Calculated properties

crystal & symmetry & case & theory & remark & result \\
\hline
NbTaLi$_{2}$O$_{6}$ & R$\bar{3}$ & (11$\bar{2}$0) surface plane, 5.2 Å slab & PBE & doubtful: the cells may differ in a second way, such as a distortion that only some of them made, so their differences needn't come from the stated change & average nearest-neighbor distance 1.883 Å; film thickness (nucleus to nucleus) 4.783 Å; separation of the closest pair of atoms 1.782 Å \\
ZrTiO4 & P21212 & (010) surface, 5.1 Å film & PBEsol & - & ionization potential 6.6 eV \\